Formula; Case; Functional; Remark; Result
the reaction Al(C2H5)Cl* → AlCl* + C2H5* on Al-terminated D023-ZrAl3(110); -; harmonic transition-state theory on r2SCAN+rVV10//rev-vdW-DF2; the same calculation in rev-vdW-DF2 missed its lab check on barriers; "log10 k_f(200 °C) in s⁻¹ 8.5; log10 k_f(300 °C) in s⁻¹ 9.1; log10 k_f(400 °C) in s⁻¹ 9.6; log10 of the backward rate constant in site⁻¹ s⁻¹ at 300 °C and unit coverages 11.8"
reaction Rh(CH2CHCH2)(CO)2* → Rh(CO)2* + CH2CHCH2* on Si-terminated MnP-type RhSi(011) (axes b < a < c) precovered with 7.6 CH3 per nm²; 1.58 nm² cell; harmonic transition-state theory on r2SCAN+rVV10//rev-vdW-DF2; "the same calculation in rev-vdW-DF2 missed its lab check on clean surfaces' barriers; the layer rearranges into a higher form than its reference, and a lower one may exist; the saddle has no imaginary mode on a rigid slab; the search may have missed a lower arrangement of the layer; may be too fast, as any rise to the separated fragments isn't counted"; "log10 k_f(200 °C) in s⁻¹ 10.7; log10 k_f(300 °C) in s⁻¹ 11.3; log10 k_f(400 °C) in s⁻¹ 11.6"
AlH(acac)* → AlH* + acac* on the Al-terminated NiAl(100) surface; acac: acetylacetonate; harmonic transition-state theory on r2SCAN+rVV10//rev-vdW-DF2; the same calculation in rev-vdW-DF2 missed its lab check on barriers; "log10 k_f(200 °C) in s⁻¹ 3.1; log10 k_f(300 °C) in s⁻¹ 4.9; log10 k_f(400 °C) in s⁻¹ 6.2; log10 of the backward rate constant in site⁻¹ s⁻¹ at 300 °C and unit coverages 4.3"
Cl loss from Nb(CH3)3Cl2* to give Nb(CH3)3Cl* and Cl* on the Si-terminated (10-12) facet of NbSi2 already carrying 5.2 I adatoms per nm²; 1.53 nm² cell; harmonic transition-state theory on r2SCAN+rVV10//rev-vdW-DF2; "the same calculation in rev-vdW-DF2 missed its lab check on clean surfaces' barriers; the surface itself rearranges; the layer rearranges into a higher form than its reference, and a lower one may exist; may be too fast, as any rise to the separated fragments isn't counted"; "log10 k_f(200 °C) in s⁻¹ -13.6; log10 k_f(300 °C) in s⁻¹ -10.0; log10 k_f(400 °C) in s⁻¹ -7.5; log10(s_r) at 300 °C, with s_r the reactive sticking coefficient without blocking by the layer -21.1"